formula  space group  system  functional  result
SiC  #186  O_C at the Si-core 90° Shockley partial in the basal plane, 4H polytype, Burgers vector 1/3⟨1-100⟩, line along ⟨11-20⟩, glide plane (0001), core structure: glide set, with the double-period reconstruction, one defect per 12.3 Å of line  DFT-r2SCAN  nearest-neighbour distance of O in the bulk, charge state +2 2 angstrom; Löwdin charge of O in the bulk, charge state +2 -0.68 e
Mo  #229  interstitial oxygen atom at a ⟨100⟩-type edge dislocation, slip vector ⟨100⟩ on (011), line sense along ⟨011⟩, one defect per 8.9 Å of dislocation length  DFT-PBEsol  d_NN(O) at the dislocation core 2.02 angstrom; Löwdin atomic charge of O at the dislocation core -0.54 e; distance from the dislocation core center to the most stable site 1.8 angstrom; excess Voronoi cell volume at its preferred segregation site in the solute-free core 13.5 %
GaN  #186  O replacing N at an edge-type threading dislocation with an a-type Burgers vector, Burgers vector 1/3⟨11-20⟩, line along [0001], glide plane (1-100), core structure: 5/7 ring, one defect per 10.4 Å of line  DFT-r2SCAN  nearest-neighbour distance of O in the bulk, charge state +1 2.03 angstrom; Löwdin charge of O in the bulk, charge state +1 -0.66 e
Cu  Fm-3m  interstitial O at the 1/2⟨110⟩ 60° dislocation, Burgers vector 1/2⟨110⟩, line along ⟨110⟩, glide plane (111), one defect per 7.6 Å of line  DFT-PBEsol  O nearest-neighbour distance in bulk 1.95 angstrom; Löwdin charge of O in the bulk -1.08 e
Si  Fd-3m  interstitial O at the 90° Shockley partial, Burgers vector 1/6⟨112⟩, line along ⟨110⟩, glide plane (111), core structure: glide set, with the single-period reconstruction, one defect per 15.4 Å of line  DFT-r2SCAN  nearest-neighbor distance of O at the dislocation core, charge state 0 1.65 angstrom; net atomic charge of O at the dislocation core from Löwdin population analysis, charge state 0 -0.79 e; lowest-energy site to core center distance (q = 0) 1.3 angstrom; excess Voronoi volume of its most stable site in the clean dislocation core, for charge state 0 1.1 %
Rh  Fm-3m  interstitial O at the 1/2⟨110⟩ edge dislocation, Burgers vector 1/2⟨110⟩, line along ⟨112⟩, glide plane (111), one defect per 9.3 Å of line  DFT-PBEsol  d_NN(O) at the dislocation core 1.95 angstrom; Löwdin atomic charge of O at the dislocation core -0.57 e; distance from the dislocation core center to the most stable site 3.3 angstrom; excess Voronoi cell volume at its preferred segregation site in the solute-free core 4.8 %